Simulation summary

Formula  Space group  Case  Functional  Remark  Mean distance to the nearest neighbour [Å]  Distance between the film's outermost nuclei [Å]  Shortest distance between two atoms [Å]
Ca4PAsI2(010) surface  C2/m, no. 12  8.7 Å thick  PBE  -  2.903  6.672  2.719
titanium orthosilicate (TiSiO4)  Cmmm, no. 65  (100)-oriented surface, 6.2 Å thick  PBEsol  -  1.759  5.911  1.658
MnVP2(010) surface  Pmn21, no. 31  10.6 Å thick  PBEsol  doubtful  2.298  9.531  2.280
copper(II) oxide (CuO)  P42/mmc, no. 131  (101)-oriented surface, 10.1 Å thick  PBEsol  -  1.874  8.584  1.821